When MoO3 [Pc] is calculated with r2SCAN+rVV10, the electron occupation of the 4d subshell per molybdenum atom is 3.3, the centre of gravity of the occupied Mo 4d states with respect to the top of the valence band is -4.61 eV, the electron occupation of the 2p subshell per oxygen atom is 4.7 and the centre of gravity of the occupied O 2p states with respect to the top of the valence band is -2.91 eV.
We ran DFT-HSE06 on Cs3SnPSe7 [P-1] and found that its computed bandgap energy is 2.4 eV. Experiment gives it a band gap of 2.09 eV (triclinic).
We ran r2SCAN+rVV10 on AlCuAg₂Te₄ [I4̄] and found that its mean energy of the filled tellurium 5s states measured from the Fermi level is -11.24 eV, its electron occupation of the 5p subshell per tellurium atom is 4.5 and its mean energy of the filled tellurium 5p states measured from the Fermi level is -2.63 eV.
We ran DFT-r2SCAN on AuLa₄LiO₈ [Cmmm] and found that its electron DOS effective mass is 3.1 m_0, its effective conduction band density of states (300 K) is 1.4e+20 cm⁻³, its energy separation to the next conduction band is 2.43 eV, its hole eff. mass is 4.4 m_0, its mdh* is 7.3 m_0 and its effective valence band density of states (300 K) is 5e+20 cm⁻³.
We ran DFT-r2SCAN on TaZrO₄ [P2₁/c] and found that its second-order elastic constant C46 is -57.7 GPa.
We ran DFT-r2SCAN on IrNiSrAs₂ [I4̄m2] and found that its real part of the dielectric function at 633 nm is -1.2 and its dielectric loss factor ε″ at 633 nm wavelength is 11.
We ran DFT-r2SCAN on NbTi₂B₆ [P6/mmm] and found that its electron occupation of the 3d subshell per titanium atom is 2.9, its mean energy of the filled titanium 3d states measured from the Fermi level is -3.51 eV, its electron occupation of the 4d subshell per niobium atom is 4.1, its mean energy of the filled niobium 4d states measured from the Fermi level is -4.56 eV, its electron occupation of the 2p subshell per boron atom is 2.5 and its mean energy of the filled boron 2p states measured from the Fermi level is -5.74 eV.
When LiSr₂CN₂Br₃ [Fd3̄m] is calculated with DFT-r2SCAN, the electric field gradient Vzz at Li is 0.00 ×10²¹ V/m², the electric field gradient Vzz at Sr is -5.55 ×10²¹ V/m², the ηQ(Sr) is 0.00, the absolute value of the nuclear quadrupole coupling constant of strontium is 40.9 MHz, the frequency of the uppermost Sr NQR line is 6.82 MHz and the electric field gradient Vzz at C is -4.28 ×10²¹ V/m².
We ran DFT-r2SCAN on GaRaAtO₆ [P312] and found that its electron band mass is 0.62 m_0.
We ran DFT-r2SCAN on Ti₃PtN₂ [P6₃/mmc] and found that its DOS at EF with SOC is 0.45 per eV per atom and its E_coh (SOC) is 6.36 eV/atom.
We ran r2SCAN+U on SrCuVO4(OH) [P212121] and found that its electric field gradient Vzz at Sr is 4.02 ×10²¹ V/m², its ηQ(Sr) is 0.25, its absolute value of the nuclear quadrupole coupling constant of strontium is 29.7 MHz, its frequency of the uppermost Sr NQR line is 4.92 MHz, its electric field gradient Vzz at Cu is -15.4 ×10²¹ V/m² and its ηQ(Cu) is 0.51.
When TiY₂Te₄ [C2/m] is calculated with r2SCAN+rVV10, the net magnetization is 0.0 μ_B/atom.